Calculated properties

formula & symmetry & method & computed VBM–CBM gap [eV] \\
\hline
Bi2S2BrCl & Pmn21 & PBE+D3(BJ) & 1.86 \\